Within r2SCAN, ScRuAuZn (space group Pmmm) is found to have an average Bader volume of Sc of 9.6 Å³, an average Bader volume of Ru of 19.2 Å³, an average Bader volume of Au of 21.3 Å³ and an average Bader volume of Zn of 12.6 Å³. Within r2SCAN, CdInLa$_2$ (space group Fm-3m) is found to have an average Bader volume of La of 26.8 Å³, an average Bader volume of Cd of 32.2 Å³ and an average Bader volume of In of 37.6 Å³. MgZn$_{13}$ (space group Fm-3c) was studied in r2SCAN, where its average Bader volume of Mg equals 10.5 Å³ and its average Bader volume of Zn equals 15.8 Å³. NbVW (space group Cmme) was studied in r2SCAN, where its average Bader volume of Nb equals 16.3 Å³, its average Bader volume of V equals 12.4 Å³ and its average Bader volume of W equals 18.3 Å³. Within r2SCAN+rVV10, C$_{16}$H$_{28}$MnN$_{10}$O$_{10}$ (space group P-1) is found to have an average Bader volume of Mn of 10.2 Å³, an average Bader volume of C of 9.0 Å³, an average Bader volume of O of 18.1 Å³, an average Bader volume of N of 12.5 Å³ and an average Bader volume of H of 4.2 Å³. Au$_6$Ba$_{12}$Rh (space group R-3) was studied in r2SCAN, where its average Bader volume of Ba equals 37.5 Å³, its average Bader volume of Rh equals 43.7 Å³ and its average Bader volume of Au equals 53.4 Å³. Within r2SCAN, alpha-eucryptite (AlLiO$_4$Si) (space group R3) is found to have an average Bader volume of Li of 3.1 Å³, an average Bader volume of Al of 3.5 Å³, an average Bader volume of Si of 2.8 Å³ and an average Bader volume of O of 17.0 Å³. Within r2SCAN, Na3LiU2S6 (space group C2/m) is found to have an average Bader volume of Na of 9.4 Å³, an average Bader volume of Li of 4.2 Å³, an average Bader volume of U of 19.4 Å³ and an average Bader volume of S of 33.2 Å³. Within r2SCAN, Al$_2$Ca$_3$N$_4$ (space group P2$_1$2$_1$2$_1$) is found to have an average Bader volume of Ca of 12.9 Å³, an average Bader volume of Al of 3.9 Å³ and an average Bader volume of N of 19.1 Å³. Within r2SCAN, SrMgRh (space group P4/nmm) is found to have an average Bader volume of Sr of 21.8 Å³, an average Bader volume of Mg of 7.1 Å³ and an average Bader volume of Rh of 42.9 Å³. Au11Bi3 (space group Immm) was studied in r2SCAN, where its average Bader volume of Au equals 20.1 Å³ and its average Bader volume of Bi equals 22.6 Å³. Within r2SCAN, InLa$_2$Mg$_{16}$ (space group R3m) is found to have an average Bader volume of La of 30.5 Å³, an average Bader volume of Mg of 14.9 Å³ and an average Bader volume of In of 46.6 Å³. Ag$_4$Cl$_6$FMn (space group F-43m) was studied in r2SCAN+U+rVV10, where its average Bader volume of Ag equals 22.4 Å³, its average Bader volume of Mn equals 10.3 Å³, its average Bader volume of Cl equals 28.7 Å³ and its average Bader volume of F equals 13.7 Å³. Within r2SCAN, S$_2$SnY$_3$ (space group P-3m1) is found to have an average Bader volume of Y of 16.1 Å³, an average Bader volume of Sn of 38.8 Å³ and an average Bader volume of S of 27.8 Å³. Ba$_2$GePd$_6$Pt (space group C2/m) was studied in r2SCAN, where its average Bader volume of Ba equals 25.7 Å³, its average Bader volume of Pd equals 20.8 Å³, its average Bader volume of Pt equals 25.1 Å³ and its average Bader volume of Ge equals 16.5 Å³. Ba$_4$Cl$_5$P (space group Immm) was studied in r2SCAN+rVV10, where its average Bader volume of Ba equals 28.2 Å³, its average Bader volume of P equals 43.6 Å³ and its average Bader volume of Cl equals 36.1 Å³. CsKB2Br8 (space group P-3) was studied in r2SCAN+rVV10, where its average Bader volume of Cs equals 38.9 Å³, its average Bader volume of K equals 22.6 Å³, its average Bader volume of B equals 4.4 Å³ and its average Bader volume of Br equals 37.7 Å³. S$_4$TiTl$_2$ (space group Pbca) was studied in r2SCAN+rVV10, where its average Bader volume of Tl equals 27.9 Å³, its average Bader volume of Ti equals 9.1 Å³ and its average Bader volume of S equals 25.5 Å³. Within r2SCAN, LaYIr (space group C2/m) is found to have an average Bader volume of La of 26.4 Å³, an average Bader volume of Y of 16.7 Å³ and an average Bader volume of Ir of 37.5 Å³. Cu$_2$Mg$_3$Rh (space group P4/mmm) was studied in r2SCAN, where its average Bader volume of Mg equals 5.6 Å³, its average Bader volume of Rh equals 26.1 Å³ and its average Bader volume of Cu equals 23.7 Å³. AlMn$_3$Ru$_4$ (space group Pmmm) was studied in r2SCAN, where its average Bader volume of Mn equals 10.0 Å³, its average Bader volume of Ru equals 17.8 Å³ and its average Bader volume of Al equals 5.4 Å³. CoMgO$_6$Si$_2$ (space group C2/c) was studied in r2SCAN+U, where its average Bader volume of Mg equals 5.0 Å³, its average Bader volume of Co equals 9.1 Å³, its average Bader volume of Si equals 2.8 Å³ and its average Bader volume of O equals 14.9 Å³. CsBiCuCl5 (space group C2/c) was studied in r2SCAN+rVV10, where its average Bader volume of Cs equals 38.3 Å³, its average Bader volume of Bi equals 20.9 Å³, its average Bader volume of Cu equals 15.2 Å³ and its average Bader volume of Cl equals 33.3 Å³. Within r2SCAN, AlHfRh$_2$ (space group Fm-3m) is found to have an average Bader volume of Rh of 20.9 Å³, an average Bader volume of Hf of 12.1 Å³ and an average Bader volume of Al of 7.6 Å³.